We ran HSE06 on r²SCAN+rVV10 geometries on magnesium and silicon co-doped Al0.67Sc0.33N, hexagonal BN-like polymorph with planarity enforced, 8.33% and 8.33% of cation sites respectively (fully relaxed, single Al24Sc16Si4Mg4N48 SQS) (remark: not checked against measurements) and found that its energy above the wurtzite phase is 85.8 meV per formula unit.
We ran HSE06 ΔSCF on r²SCAN+rVV10 geometries on an F atom (bonded to W, and to Hf of the surface; F-W 2.15 Å, F-surface Hf 2.13 Å) of intact adsorbed WF6 on bare monoclinic HfO2(001) (coverage 0.95 per nm²) (remark: its lab check passed, but had no case like this; the surface is metastable, as it has a lower form; at best metastable, as a reacted form is lower; a bond of the surface opens) and found that its binding energy E_b of the fluorine 1s level with respect to the vacuum level of the surface without adsorbates (calibrated to one measured line) is 691.21 eV.
When the recoil ejection of SiCl from the surface of H-terminated Si0.5Ge0.5(100)-(2×1), one H per dimer atom, with Cl replacing H at 0.8 nm⁻² (T = 0 K, supercell area 1.22 nm², one trajectory following a 8.045 eV outward normal recoil of the whole SiCl species, with its Si atom 1.94 Å deeper than the topmost atom and 3 Si–Ge bonds to the surface) is calculated with r²SCAN molecular dynamics, the normal translational energy of SiCl at t = 128.96 fs is 0.75 eV and the normal translational energy of SiCl at t = 164.16 fs is 0.49 eV.
When the reaction Me-amd* → CH3NC(CH3)NCH2* + H* on Ru(10-15) precovered with 17.7 Si per nm² (1.35 nm² cell, Me-amd: N,N'-dimethylacetamidinate) is calculated with harmonic transition-state theory on rev-vdW-DF2 (remark: this method missed its lab check on clean surfaces' barriers; the surface itself rearranges; the layer rearranges into a lower form than its reference; the layer is metastable; a lower path, on which other bonds change too, may exist), the log10(k_f/s⁻¹) at 200 °C is -4.3, the log10(k_f/s⁻¹) at 300 °C is -1.4 and the log10(k_f/s⁻¹) at 400 °C is 0.8.
We ran rev-vdW-DF2//r²SCAN+rVV10 on the reaction MgCl2(N2H4)* + N2H4(g) → MgCl2(N2H4)2* at a top Mg atom (originally bonded to 5 O) on clean (100) surface of MgO (periodic surface cell, 1.41 nm² in area) (remark: not checked against measurements; a state may be metastable) and found that its ΔE_rxn for the ligand-uptake step is -1.06 eV.
When the reaction of the HF2⁻ anion with Hf(OH)3–OHf(OH)3 (model compound for HfO2) that cleaves the Hf–O linkage in water (6 additional explicit water molecules, 1 M etchant, pathway in which the metal first binds the incoming group) is calculated with ωB97M-V/C-PCM//B3LYP-D4 (remark: this method missed its lab check; includes the metal's uptake of water; the metal may hold too few waters; forms with a further bridge, which can be much lower, were left out), the free energy of the product complex with respect to the isolated reactants at 25 °C is -245.8 kJ/mol.
We ran RPBE on rescaled r²SCAN geometries on a free-standing [10-10] NW (diameter 0.44 nm) of Ta2N (P-3m1, No. 164) (6-atom Ta4N2 repeat unit, axial transport at 300 K) (remark: not checked against measurements; functionals differ widely on its moments; very sensitive to the Fermi level; another spin state competes) and found that its ballistic conductance G_b with E_F shifted by -0.2 eV is 2.86 G₀, its ballistic conductance G_b with E_F shifted by -0.1 eV is 1.83 G₀, its ballistic conductance G_b with E_F shifted by +0.1 eV is 1.90 G₀ and its ballistic conductance G_b with E_F shifted by +0.2 eV is 2.10 G₀.
We ran PBEsol on r²SCAN geometries on an In atom occupying an W site in amorphous W39Si23N38 (averaged over sites) (remark: not checked against measurements; a learned potential made the glass; some hops differ from the host atom's; sites were chosen for an easy hop of the host's atom) and found that its binding energy with an adjacent tungsten vacancy, positive when binding is favorable is 0.66 eV.
We ran HSE06 on r²SCAN geometries on a Zn atom (bonded to 5 O; to 4 O without the defect; 2.64 Å from the defect) at interstitial H (charge -1; as a hydroxyl; nearest metals Zn at 2.4 Å, Ga at 2.4 Å, Zn at 2.4 Å, Zn at 2.6 Å and Ga at 3.2 Å) in amorphous GaZnO_x (Ga/Zn = 1/1) (remark: such values missed their lab check; a learned potential made the glass; metals trap two of the electrons; includes a lasting rearrangement of the glass; the sign means little, as η is near 1) and found that its ⁶⁷Zn quadrupolar coupling constant C_Q is 15.7 MHz.
We ran GGA-PBEsol on the band of the symmetric Hf-Cl stretch of Cl bonded to Hf (one mode per cell) at the reacting site after the step HfCl3* → HfCl2* + Cl* (earlier: HfCl4 dissociates at its bond to Cl) on clean Si(100)-p(2×2) with buckled dimers (computational cell 1.2 nm² in area) (remark: not checked against measurements; the product may have lower forms) and found that its I_IR per cell (E ⊥ surface) is 11 km/mol.
We ran HSE06 hybrid DFT on O_i near a-Al2O3 on β-Ga2O3(-201) (distance to interface 1 = 3.1 Å, in a-Al2O3, local coordination 2 Al + 1 O at q = +2, 3 Al at q = -2) (remark: one site in one model; a metastable level; its depth differs with its charge; this method missed its lab check) and found that its -1/-2 CTL referenced to the VBM of amorphous Al2O3 is 1.88 eV and its depth of the (-1/-2) defect level below the conduction band edge of amorphous Al2O3 is 3.56 eV.
When an ordered monolayer of the sulfonic acid C18H38O3S (R-SO3H → RSO3* + H*, R = octadecyl, H* on a surface anion) on pristine (0001) surface of hexagonal La2O3 (coverage 2.99 molecules nm⁻², 2 per surface cell) is calculated with optB88-vdW on rev-vdW-DF2 geometries (remark: this kind of calculation missed its lab check; such changes were mostly too negative; includes a rearrangement of the surface), the Φ_coated − Φ_uncoated (step in E_vac at zero band bending) is -0.88 eV.
We ran rev-vdW-DF2//r²SCAN+rVV10 on the clean Ag(111) surface after uptake of 3.5 F atoms/nm² (periodic surface cell, 0.86 nm² in area) (remark: r2SCAN+rVV10 missed its lab check on level shifts) and found that its work function Φ is 5.79 eV and its ΔΦ relative to the unmodified surface is 1.06 eV.
We ran r2SCAN meta-GGA on MoSi2 (P6222) (C40 structure, in tension along [10-10], other stresses relaxed) (remark: treated as a metal, though r2SCAN gives it a small gap) and found that its transverse strain ε_⊥ orthogonal to [-12-10] and the load under an applied tensile strain of 13.9% is -3.3 %, its transverse strain ε_⊥ orthogonal to [-12-10] and the load under an applied tensile strain of 15% is -3.7 %, its transverse strain ε_⊥ orthogonal to [-12-10] and the load under an applied tensile strain of 16.2% is -4.0 % and its transverse strain ε_⊥ orthogonal to [-12-10] and the load under an applied tensile strain of 17.5% is -4.5 %.
We ran r²SCAN on HSE06 geometries on Ca on Al's site next to Ga on Al's site in α-Al2O3 (R-3c) (charge 0, spin 1/2, about C1 symmetry, nucleus: Ga with 5 O at 1.84 to 2.10 Å, part of the defect, 2.3 Å from the atom with the most spin) and found that its ⁶⁹Ga quadrupole coupling constant is 22.6 MHz and its spin-up minus spin-down electron count in the atom's Voronoi cell is -0.005 electrons.
When the aqueous conversion of [Ti(C3H5O3)(OH)(H2O)3]²⁺ (octahedral, singlet, ligand bound by 1 alcohol O and 1 carboxyl O, protonated at carboxyl O) to [Ti(C3H5O3)(OH)(H2O)4]²⁺ (octahedral, singlet, ligand bound by 1 alcohol O, protonated at carboxyl O) (balanced by liquid water; ligand, in any protonation state: L-lactate) is calculated with ωB97M-V/SMD//B3LYP-D4 with 12 explicit outer waters and a learned potential's vibrations (remark: not checked against measurements; unsure by about 10 kJ/mol), the change in standard Gibbs free energy at 25 °C is 10.0 kJ/mol.
We ran r2SCAN meta-GGA on the F dopant at the O site of amorphous In-Zn-O with cation ratio In:Zn = 1:3 (charge +1 cell, F ion (fluoride) at 2.05 Å and 2.11 Å from Zn and 2.24 Å from In) (remark: a learned potential made the glass) and found that its wavenumber of the highest harmonic normal mode of the defect in a frozen host is 364 cm⁻¹ and its net atomic charge of that F from Bader analysis is -0.80 e.
We ran ωB97X-D3(BJ) on the saddle point for the gas-phase WOF4 + SiH(CH3)3 → WH(O)F3 + SiF(CH3)3 ligand-exchange reaction (singlet pathway) and found that its r(Si–F) for the bond being formed is 1.99 Å and its Mayer bond index for the forming Si-F bond is 0.43.
We ran r2SCAN meta-GGA on a defect pair of a N atom occupying an O lattice site and an Al atom occupying an Y lattice site in bixbyite Y2O3 (charge 0, C1 symmetry, local vibrational mode: the highest of 2) (remark: its lab check passed, but had no case like this; may lie within the host's longitudinal optical band) and found that its harmonic ¹⁴N → ¹⁵N isotope shift for the defect N atom is -0.6 cm⁻¹.
When gaseous (CH2SiH2)3 (name: 1,3,5-trisilacyclohexane) is calculated with binary-encounter-Bethe (BEB) theory on G0W0 levels//ωB97X-D3(BJ) (remark: not checked against measurements), the electron-impact TICS at 12 eV is 0.554 Å², the electron-impact TICS at 15 eV is 3.35 Å², the electron-impact TICS at 20 eV is 8.70 Å², the electron-impact TICS at 30 eV is 15.8 Å², the electron-impact TICS at 50 eV is 20.5 Å² and the electron-impact TICS at 70 eV is 21.0 Å².
We ran HSE06 on r²SCAN+rVV10 geometries on polar orthorhombic (Pca21) Hf0.5Zr0.5O2 with Ba on 3.12% of the cation sites and compensating vacancies on 1.56% of the O sites ((111) film at 0% biaxial strain, one quasi-random Zr16Hf15BaO63 cell, uniform polarization reversal with the polar and spacer layers swapping roles) and found that its computed band gap (at the transition state) is 5.46 eV.
When P on Al's site in wurtzite AlN (P63mc) (net spin 1 μB at charge -1 and 0 μB at charge -2) is calculated with DD-r²SCAN (remark: one charge is never the lowest (negative U); such values missed their lab check), the structural relaxation energy of the q = -1 state from the atomic positions of the q = -2 state is 0.94 eV, the Huang–Rhys factor S for relaxation in charge state -1 from the geometry of charge state -2 is 16, the effective phonon energy ħΩ in charge state -1, along the -1/-2 configuration coordinate is 54 meV, the structural relaxation energy of the q = -2 state from the atomic positions of the q = -1 state is 1.02 eV, the Huang–Rhys factor S for relaxation in charge state -2 from the geometry of charge state -1 is 17 and the effective phonon energy ħΩ in charge state -2, along the -1/-2 configuration coordinate is 54 meV.
When a gain peak (mostly the O-H stretch of hydrogen-bonded OH bonded to Si; the higher in wavenumber of 2 such) in the infrared difference spectrum (after less before, reacting groups only, field normal to the surface, 20 cm-1 line width) of the step O-HfCl3* + glycol → O-HfCl2(OCH2CH2OH)* + HCl (earlier: HfCl4 binds at O-H and loses Cl as HCl) on α-cristobalite SiO2(101) surface with 4.9 single silanol groups per nm² (computational cell 1.6 nm² in area) is calculated with r²SCAN+rVV10 (remark: such values missed their lab check in r2SCAN+rVV10; the product may have lower forms), the harmonic frequency ω is 3658 cm⁻¹.
We ran r²SCAN-D4/SMD//B3LYP-D4 with no outer waters and a literature proton hydration energy on the aqueous half-reaction [CuF4(H2O)2]⁻ + e⁻ ⇌ [CuF4]²⁻ + 2 H2O (remark: the same calculation in ωB97M-V/SMD missed its lab check; the method's mean absolute error on like measurements is 0.26 V) and found that its standard reduction potential vs. SHE is 1.25 V.